Calculated properties

With r2SCAN, we obtain for the 14 O atoms (those within 4 Å of the defect) at an O vacancy holding one H (charge -1; as H on metal; the missing O was bonded to 4 Zn; nearest metals Zn at 1.6 Å, Zn at 1.7 Å, Zn at 1.7 Å, Zn at 2.2 Å and Zn at 3.5 Å) in a-Ga-Zn-O (cation ratio Ga:Zn = 1:5) (remark: not checked against measurements; a learned potential made the glass; metals trap two of the electrons, and in HSE06 such forms are almost never as stable as charge +1; without the cell's charged background, about 0.2 eV higher per unit of positive charge) a mean O 1s ΔBE (initial state, same atoms, defective minus defect-free) of -0.13 eV. Calculations on V,N-codoped polar orthorhombic ZrO2 (Pca2₁) with V on 6.25% of cation sites and N on 3.12% of anion sites (stress-free, one quasi-random Zr30V2O62N2 cell) with r2SCAN+rVV10 yield a mean Bader net atomic charge on vanadium of 2.19 e, a mean Bader net atomic charge on zirconium of 2.69 e, a mean Bader net atomic charge on oxygen of -1.33 e and a mean Bader net atomic charge on nitrogen of -1.18 e. With r2SCAN, we obtain for an In atom (neighbours O at 2.08, 2.13, 2.17 and 2.27 Å; H at 2.00 Å; nearest metal Zn at 3.01 Å; 2.0 Å from the defect) at an O vacancy holding one H (charge 0; as H on metal; the missing O was bonded to 2 In and 2 Zn; nearest metals In at 1.7 Å, In at 2.1 Å, Zn at 2.5 Å, Zn at 2.7 Å and Zn at 2.9 Å) in amorphous In-Ga-Zn oxide (In:Ga:Zn = 5:1:6) (remark: not checked against measurements; a learned potential made the glass; it may ionize in a larger cell; this method's Ga and In couplings were 30 to 70% too small in two measured radicals; the isotropic part lacks core polarization; this form is never the stable one in HSE06) a Fermi contact term for ¹¹⁵In of 389 MHz, a ¹¹⁵In hyperfine coupling tensor principal component (smallest in magnitude) of 363 MHz, an A_mid(¹¹⁵In) (hyperfine principal value of intermediate magnitude) of 364 MHz and a largest-magnitude principal value of the ¹¹⁵In hyperfine tensor of 441 MHz. Calculations on an O atom (neighbours Ga at 1.82 Å (which has 4 O), Ga at 1.86 Å (4 O), Zn at 1.98 Å (5 O); 3.28 Å from the defect) at an O vacancy (charge 0; the missing O was bonded to 2 In and 2 Zn; nearest metals In at 1.4 Å, Zn at 2.0 Å, Zn at 2.0 Å, Zn at 3.3 Å and Ga at 3.3 Å) in non-crystalline InGaZnO4 formed by cooling at 270 kelvin per picosecond (1 eV broadening, energy scale calibrated to ZnO's measured peak) with r2SCAN with a full core hole (remark: not checked against measurements; a learned potential made the glass; the structure isn't a minimum in HSE06; includes a lasting rearrangement of the glass) yield a σ_abs at the only O K-edge peak of 1.18 Mb. With r2SCAN, we obtain for Cd substituting for Os in OsAl (space group Pm-3m) a Bader charge on Cd of -0.43 e, a Cd magnetic moment of 0 Bohr magnetons, an Ω_rel of 6.1 Å³, a shortest Cd-Al interatomic distance of 2.73 Å and a shortest Cd-Os interatomic distance of 2.98 Å. With RPA@PBEsol//r2SCAN+rVV10, we obtain for Zn4 cluster adsorbed on monolayer WS2 (unreacted with the surface) (remark: not checked against measurements; its convergence wasn't tested) an energy of the heaped or upright form relative to the flat-lying form of -0.15 eV. Calculations on the reaction Al(N(CH3)2)3F* → Al(N(CH3)2)3* + F* on Al/Ru-terminated RuAl(110) with rev-vdW-DF2 (remark: this method puts whole depositions too far uphill) yield a reaction energy with each species adsorbed separately of 0.37 eV. With HSE06 on r2SCAN geometries, we obtain for a Zn atom (bonded to 4 O; 3.65 Å from the defect) at interstitial H (charge +1; as a hydroxyl; nearest metals Ga at 2.4 Å, Zn at 2.5 Å, Zn at 2.6 Å, Zn at 2.8 Å and Ga at 2.9 Å) in a-Ga-Zn-O (cation ratio Ga:Zn = 1:2) (remark: such values missed their lab check; a learned potential made the glass; includes a lasting rearrangement of the glass) an electric quadrupole interaction constant C_Q(⁶⁷Zn) of -22.9 MHz.